| compound | symmetry | case | theory | remark | surface formation energy [J/m²] |
|---|---|---|---|---|---|
| trigonal WMo2 | P-3m1 | (10-10) slab, 15.3 Å film | r²SCAN | doubtful: it includes the strain energy of another functional's geometry | 3.2 |
| Cu2Sb-type manganese aluminum germanide | P4/nmm | (100) slab, 7.7 Å film | LDA | doubtful: it includes the strain energy of another functional's geometry | 1.7 |